Q: What does HSE06 hybrid DFT give for interstitial H near the interface of amorphous Al2O3 on ZnO(11-20) (5.5 Å into the ZnO layer from interface 1, coordination 1 O (q = +1) and 3 Zn (q = -1)) (remark: one site in one model)?
A: The M_tot (spin) for charge state +1 is 0.00 μ_B, the length of the shortest bond formed by the H atom, with O, charge state +1 is 0.970 Å and the IAO charge on the hydrogen atom (q = +1) is 0.33 e.

Task: estimate the harmonic transition-state theory on rev-vdW-DF2 result for H2O* dissociation to OH* and H* on the Al/Rh-terminated RhAl(110) surface at a preadsorbed AlCl coverage of 3.0 nm⁻² (lateral cell area: 1.01 nm²) (remark: this method missed its lab check on clean surfaces' barriers; the search may have missed a lower arrangement of the layer; any barrier to entering the layer is left out).
Answer: log10 of the reactive sticking coefficient at 300 °C, neglecting site blocking by the layer -1.9

Task: estimate the r2SCAN meta-GGA result for Ir on Ti's site in Pb2ZrTiO6 (space group R3m).
Answer: distance between Ir and its nearest neighbor O in the +1 charge state 1.90 Å, displacement of Ir from the lattice site in charge state +1 0.06 Å, distance between Ir and its nearest neighbor O in the 0 charge state 1.99 Å, displacement of Ir from the lattice site in charge state 0 0.11 Å, distance between Ir and its nearest neighbor O in the -1 charge state 2.04 Å and displacement of Ir from the lattice site in charge state -1 0.11 Å

Q: What does DD-r²SCAN give for a substitutional Pt impurity next to a substitutional Sb impurity (PtSi–SbSi) in diamond cubic Si (spin-polarized, total moment 0 μB at charge state +1 and 1 μB at charge state 0) (remark: from an extrapolated curve; such barriers missed their lab check, and real ones can be far lower)?
A: The ΔE_b for electron capture, q = +1 (classical, from potential energy curves along the configuration coordinate) is 0.50 eV and the classical hole capture barrier at charge 0 from the configuration coordinate diagram is 0.25 eV.

Task: estimate the rev-vdW-DF2 result for the band of the wag of SH2 bonded to Zn (mixed with the rock of SH2 bonded to Zn; the higher in wavenumber of 2 such; 2 modes per cell) at the reacting site before the step S-H* + MoO2Cl2 → S-MoO2Cl* + HCl on cubic (zinc-blende) ZnS(110) with H2S adsorbed two-thirds molecularly and one-third dissociatively as SH and H, at one molecule per surface Zn site (A_cell = 1.2 nm²) (remark: not checked against measurements).
Answer: I_IR per cell (E ⊥ surface) 0.1 km/mol

Task: estimate the r2SCAN meta-GGA result for C_i migration in C-type Y2O3 (path: the lowest for long-range travel along one line, charge -2) (remark: a rival form or path lies close; not checked against measurements).
Answer: lowest eigenvalue of the saddle-point elastic dipole tensor relative to the orientation-averaged ground state (positive for lattice expansion) -10.7 eV, middle eigenvalue of ΔP = P_saddle − ⟨P_ground state⟩, with ⟨ ⟩ the average over orientations (positive for lattice expansion) -2.1 eV and largest eigenvalue of ΔP_ij = P_ij(saddle) − ⟨P_ij(ground state)⟩ averaged over orientations (positive for lattice expansion) 7.1 eV

Q: What does transition-state theory on r²SCAN+rVV10 give for the reaction CH3* + H* → CH4(g) (recombinative desorption) at two top atoms that face each other across a trough (Ga-CH3 and N-H) on otherwise clean (10-10)-oriented GaN surface (lateral cell area of 1.32 nm²) (remark: this method missed its lab check on barriers)?
A: The log10 k (k in s⁻¹) at 700 °C is 5.8, the log10 k (k in s⁻¹) at 900 °C is 7.1 and the log10 k (k in s⁻¹) at 1100 °C is 8.0.

Task: estimate the PBEsol on r²SCAN+rVV10 geometries result for a free-standing (001) slab of polar orthorhombic (Pca21) ZrO2 with 8 cation layers (c-axis polarization, 1×2 surface periodicity, positive face gaining and negative face losing 1 O²⁻ per 53 Å²) (remark: not checked against measurements).
Answer: ΔE_vac (P+ surface minus P− surface) -0.41 eV

Task: estimate the r2SCAN meta-GGA result for an O atom (bonded to 4 Zn; 3.69 Å from the defect) at an O vacancy holding two H (charge +2; as one H on metal and a hydroxyl; the missing O was bonded to 1 Ga and 3 Zn; nearest metals Ga at 1.7 Å, Zn at 2.3 Å, Zn at 2.8 Å, Zn at 3.0 Å and Zn at 3.4 Å) in a-GaZnO (Ga:Zn = 1:2) (remark: such values missed their lab check; a learned potential made the glass).
Answer: NQCC C_Q for ¹⁷O 2.70 MHz and η (EFG) 0.62

Q: What does HSE06 on r²SCAN+rVV10 geometries give for layered hexagonal phase of AlN containing lithium at 4.17% and tantalum at 4.17% of the cation sites, constrained to stay flat (fully relaxed, single Al44Li2Ta2N48 SQS) (remark: this method missed its lab check)?
A: The computed band gap E_g (counting any defect levels) is 3.02 eV.

Task: estimate the transition-state theory with Eckart tunneling on r²SCAN-D4//ωB97X-D3(BJ) result for the vapor-phase conversion of WOF4 and In(CH3)3 into WO(CH3)F3 and In(CH3)2F by exchange of ligands (remark: not checked against measurements).
Answer: decadic logarithm of the reaction rate constant in cm³ per molecule per second at 100 °C in the high-pressure limit -17.1, decadic logarithm of the reaction rate constant in cm³ per molecule per second at 200 °C in the high-pressure limit -16.6, decadic logarithm of the reaction rate constant in cm³ per molecule per second at 300 °C in the high-pressure limit -16.3 and decadic logarithm of the reaction rate constant in cm³ per molecule per second at 400 °C in the high-pressure limit -16.1

Q: What does r²SCAN+rVV10 give for initially bare α-quartz SiO2(0001), closed by siloxane bridges, after replacing 4.9 O per nm² by S (A = 1.44 nm² per surface cell)?
A: The broken backbonds per supercell is 0.

Task: estimate the PBEsol on r²SCAN geometries result for Ca migration by the vacancy mechanism in CoSi2 (space group Fm-3m) (on Si's site, paired with a vacancy of Si) (remark: not checked against measurements; an upper bound; activation energies built on it missed their lab check).
Answer: migration barrier in all three dimensions 3.40 eV

Q: What does HSE06 on r²SCAN+rVV10 geometries give for the polar Pca2₁ phase of ZrO2 with 6.25 cat.% Sn ((111) film under 0% biaxial strain, one quasirandom Zr30Sn2O64 supercell, lowest of the unconstrained polarization-reversal paths found, 32 f.u. reversed) (remark: not checked against measurements)?
A: The energy barrier to polarisation reversal, ΔE_b is 32.0 meV per formula unit.

Q: What does transition-state theory on r²SCAN+rVV10 give for one Ne atom in amorphous Ta2O5 (at one cell's bottleneck, in a ring of 5 Ta and 5 O atoms, centred 1.79 Å from the nearest atom of the undisturbed glass, closest contact Ne to O 2.19 Å) (remark: not checked against measurements; a learned potential made the glass; uncertain by an order of magnitude or more; a real film may be far more permeable)?
A: The log₁₀[P/(mol m⁻¹ s⁻¹ Pa⁻¹)] (that cell, dilute gas, 25 °C) is -47.2, the log₁₀[P/(mol m⁻¹ s⁻¹ Pa⁻¹)] (that cell, dilute gas, 200 °C) is -34.9 and the log₁₀[P/(mol m⁻¹ s⁻¹ Pa⁻¹)] (that cell, dilute gas, 400 °C) is -28.6.

Q: What does HSE06 hybrid DFT give for Zn on Hf's site near the interface of amorphous HfO2 on amorphous In3GaZn2O8 (2.0 Å into the amorphous HfO2 from interface 1, at a site bonded to 8 O) (remark: one site in one model)?
A: The M_tot (spin) for charge state -2 is 0.00 μ_B, the length of the shortest bond formed by the Zn atom, with O, charge state -2 is 2.009 Å and the IAO charge on the zinc atom (q = -2) is 1.52 e.

Q: What does harmonic transition-state theory on RPBE//rev-vdW-DF2 give for the reaction Rh(acac)(cod)* → Rh(acac)* + cod* on Rh(111) precovered with 5.7 CO per nm² (1.57 nm² cell, acac: acetylacetonate, cod: 1,5-cyclooctadiene) (remark: only an estimate, as no saddle converged; may be too fast, as any rise to the separated fragments isn't counted; the reactant is unbound in this method, so this means little)?
A: The log10 k_f(200 °C) in s⁻¹ is -13.3, the log10 k_f(300 °C) in s⁻¹ is -8.4 and the log10 k_f(400 °C) in s⁻¹ is -5.0.

Task: estimate the HSEsol result for a substitutional F impurity at the O site next to a substitutional Y impurity at the Hf site (FO–YHf) in zircon-type HfSiO4 (lowest-energy configuration for each charge state) (remark: the supercell may bias an open shell's anisotropy; not checked against measurements).
Answer: lowest of the three principal elastic dipole components, charge +1, Fermi level pinned to the VBM (positive = lattice dilation) 11.0 eV, P_2 (principal elastic dipole components ordered P_1 ≤ P_2 ≤ P_3, positive = expansive), q = +1, E_F = E_VBM 13.1 eV and largest principal elastic dipole component, q = +1, Fermi level referenced to and set at the VBM (positive sign for lattice dilation) 18.2 eV

Task: estimate the HSE06 hybrid DFT result for near-interface indium vacancy in a-HfO2/a-In2O3 (depth in a-In2O3 = 3.0 Å, relative to interface 1) (remark: one site in one model; a metastable level; includes a wider rearrangement of the stack; a broken-symmetry spin state; this method missed its lab check).
Answer: ε(+3/+2) − E_VBM, a-In2O3 1.01 eV

Task: estimate the HSE06-D3(BJ)//r²SCAN+rVV10 result for the etch step (*Ge)2(*GeH)Ge• + Br2(g) → (*Ge)2(*GeH)GeBr + Br(g) (the dangling bond taking Br from Br2) on H/Ge(100)-(2×1) with H-Ge-Ge-H dimers (1.28 nm² slab model) (remark: this method missed its lab check on barriers; no saddle was found; other bonds change too; semilocal DFT tends to lower or remove radicals' barriers).
Answer: effective activation energy E_a,eff (largest rise from any state to any subsequent state, desorption included) 1.21 eV

Q: What does B2GP-PLYP-D3(BJ)//ωB97X-D3(BJ) give for the gas-phase dissociative ionization e⁻ + Co(C2Me2)(CO)2(NO) → Co(C2Me2)(CO)2 + NO⁺ + 2 e⁻ (C2Me2: 2-butyne) (remark: not checked against measurements; spin-contaminated)?
A: The thermochemical onset at 0 K is 9.91 eV.

Task: estimate the r²SCAN+rVV10 with HSE06 band edges result for a substitutional Br impurity at the Te site (BrTe) in zincblende CdTe (dopant-favourable growth limit, (Δμ_Br, Δμ_Te) = (-1.57, -1.03) eV with respect to the elements) (remark: not checked against measurements).
Answer: formation energy at the VBM for charge state +1 -0.56 eV, formation energy at the VBM for charge state -1 3.03 eV and formation energy for E_F in the middle of the band gap 0.23 eV

Q: What does DD-r²SCAN give for a substitutional Ag impurity at the Zn site next to an O vacancy defect (AgZn–VO) in B4 ZnO (lowest-energy configuration for each charge state) (remark: not checked against measurements)?
A: The relaxation volume in charge state -1 with the Fermi level at the valence band maximum is -3.7 Å3, the relaxation volume for q = -1, E_F at the CBM is -6.2 Å3, the dΔE_f/dε for (001) in-plane biaxial strain (positive in tension), q = -1, ε_F = 0 at the VBM is 59 meV/%, the rate of change of the formation energy with uniaxial-stress tensile strain along [100], q = -1, Fermi energy at the valence band edge, lowest value over orientations is 16 meV/% and the upper limit over orientations of the formation energy vs. tensile strain slope, uniaxial stress along [100], charge -1, Fermi energy at the valence band edge is 17 meV/%.

Task: estimate the binary-encounter-Bethe (BEB) theory on G0W0 levels//ωB97X-D3(BJ) result for gaseous ZnBrI (name: bromoiodozinc) (remark: this method missed its lab check).
Answer: maximum total EI cross section 12.3 Å²

Task: estimate the HSE06 hybrid DFT result for Sn on Ga's site with added H near the interface of amorphous SiO2 on β-Ga2O3(-201) (site 2.6 Å deep in the β-Ga2O3 layer from interface 1) (remark: one site in one model; a metastable level; its depth differs with its charge; this method missed its lab check).
Answer: thermodynamic transition level ε(+2/+1) relative to the β-Ga2O3 VBM 3.74 eV

Task: estimate the rev-vdW-DF2 result for the dissociation of adsorbed (CH3)2NNH2 to adsorbed N(CH3)2 and NH2 on the Ir(111) surface with NH preadsorbed at a coverage of 7.8 nm⁻² (lateral cell area: 1.03 nm²) (remark: this method missed its lab check on clean surfaces' barriers; the layer has a lower arrangement that the search missed; it binds differently on the clean surface).
Answer: coverage-induced shift of the transition-state energy from its clean-surface value, both relative to the gas phase 1.59 eV

Task: estimate the rev-vdW-DF2 result for SiH2I adsorbed on Si-terminated tetragonal WSi2(112) precovered with 14.5 F per nm² (1.24 nm² cell) (remark: the surface itself rearranges; the layer rearranges into a lower form than its reference; the layer has a lower arrangement that the search missed; may include a further rebuilding of the surface).
Answer: shortest Si_ads–Si_surf distance 2.40 Å, r(Si–H) within the adsorbate 1.49 Å and r(Si–I) within the adsorbate 2.48 Å

Q: What does ωB97M-V//ωB97X-D3(BJ) give for the protolytic elimination of CH4 from SiHI(CH3)2 + HI to form SiHI2CH3 in the gas phase?
A: The enthalpy change from reactants to products at 298 K is -73.6 kJ mol⁻¹, the ΔG_r at 1 bar and 100 °C is -70.6 kJ mol⁻¹, the ΔG_r at 1 bar and 200 °C is -69.4 kJ mol⁻¹, the ΔG_r at 1 bar and 300 °C is -67.9 kJ mol⁻¹ and the ΔG_r at 1 bar and 400 °C is -66.3 kJ mol⁻¹.

Q: What does HSE06-D3(BJ)//r²SCAN+rVV10 give for the etch step (*N)2SiF2 + HF(g) + NH3(g) → (*N)SiF3 + *NH + NH3(g) (HF breaking the Si-N back bond, with NH3 as the proton's relay; once the site has reacted with 1 HF; the site also has a dative bond to *NH2) on β-Si3N4(0001) with 6.0 F and 6.0 NH per nm² (1.50 nm² cell) (remark: one edge is a state of the slab's back)?
A: The computed gap between the highest occupied and lowest unoccupied levels of the thin slab before reaction, including surface states is 5.00 eV, the slab valence band maximum (VBM) including surface states, relative to vacuum, before reaction is -7.13 eV, the lowest unoccupied level of the slab relative to the vacuum level before reaction is -2.13 eV and the computed energy gap E_g of the thin slab with its surface states at the transition state is 4.93 eV.

Task: estimate the transition-state theory on r²SCAN+rVV10 with RPBE's prefactor result for a single Nb adatom at an A step (with a square microfacet) of Ni(111) (remark: this method missed its lab check on barriers; the adatom is metastable, as it's lower once it enters or rearranges the surface).
Answer: jump rate per path parallel to the step at its foot, 25 °C 1.2e+07 s⁻¹, jump rate per path parallel to the step at its foot, 100 °C 1.4e+08 s⁻¹, jump rate per path parallel to the step at its foot, 250 °C 2.5e+09 s⁻¹ and jump rate per path parallel to the step at its foot, 400 °C 1.2e+10 s⁻¹

Q: What does r²SCAN+rVV10 give for an F atom (bonded to Si; one of 2 alike) of intact adsorbed SiF4 on hydroxylated anatase TiO2(001), with 4.7 terminal OH per nm² (coverage 0.78 per nm²) (remark: the real surface's full reconstruction is left out)?
A: The bond distance R(F–Si) is 1.57 Å and the z coordinate relative to the highest non-hydrogen atom of the slab without adsorbate is 1.6 Å.

Q: What does TASK on r²SCAN geometries give for W_Ti-doped TiO2 anatase (I41/amd) at 3.12% Ti-site occupancy (9.1×10^20 cm^-3) (neutral dopants in a periodic supercell, undoped r2SCAN lattice parameters, without SOC) (remark: not checked against measurements)?
A: The dopant scattering strength for electrons 0.12 eV from the band edge at scattering vector 0.66 Å⁻¹, as rms matrix element times cell volume is 44 eV Å³.